Computed values

[rev-vdW-DF2] reaction cyclo[C(CH3)N(CH3)SiHN(CH3)]* → SiHN(C(CH3)(NCH3))(CH3)* on Ni/Si-terminated NiSi(010) (axes b < a < c): Si-N bond length in the transition state (breaking bond) = 2.41 angstrom, imaginary frequency of the transition state (magnitude, rigid slab) = 148 1/cm, net QTAIM charge on the adsorbate in the transition state = -1.01 e, ZPE(TS) − ZPE(reactant state) = -0.03 eV